Simulation summary

[r2SCAN meta-GGA] Pd/Si-terminated Fe2P-type Pd2Si(0001) with 8.3 O atoms per nm², deposited at random and annealed, mean of 2 samples, cut with its top layer 1.75 Å above the next (Pd/Si) layer, termination variant 1, 145 Å² surface cell: mean Pd-O bond length between added atoms and the substrate = 2.23 Å, mean Si-O bond length between added atoms and the substrate = 1.64 Å
[r2SCAN on r2SCAN+rVV10 geometries] clean (111) surface of platinum, surface Pt atom (bonded to 9 Pt, and to C of the adsorbate; 0.1 Å above the adsorbate-free surface's top heavy atom) beside the adsorbed product of the step RuCp2 → Ru(C5H5)* + C5H5*, coverage 0.94 per nm² (remark: the program warned about the relaxation's electronic state; the product may have lower forms): Bader charge of Pt (ground state) = 0.05 e, Bader charge of Pt (with the core hole, counting its charge) = 0.09 e
[HSE06 on r2SCAN geometries] amorphous InGaZnO4 of low density (5.53 g/cm³), O atom (bonded to 3 In and 1 Zn; to 3 In without the defect; 3.46 Å from the defect) at an O vacancy (charge 0; the missing O was bonded to 2 In and 1 Ga; nearest metals Ga at 1.8 Å, In at 1.8 Å, In at 2.7 Å, Ga at 2.9 Å and Zn at 3.3 Å) (remark: such values missed their lab check; a learned potential made the glass): quadrupole coupling C_Q of ¹⁷O = 2.00 MHz
[HSE06 (partly with r2SCAN force constants) + T-matrix and Boltzmann transport] cubic In2O3, scandium-for-indium substitution, C2-symmetric In site, neutral, 1e20 defects/cm³ (remark: the same calculation in r2SCAN missed its lab check): reduction of the lattice thermal conductivity at 300 K = 2.8 %, added thermal resistivity at 300 K = 2.3 m K/kW